Simulation summary

formula & space group & theory & remark & enthalpy of mixing ΔH$_{mix}$ from the Pnnm end members CrB$_{4}$ and WB$_{4}$ [meV atom⁻¹] \\
\hline
B8 Cr1 W1 & Pmmm & LDA & doubtful: it includes the strain energy of another functional's geometry & 22.84 \\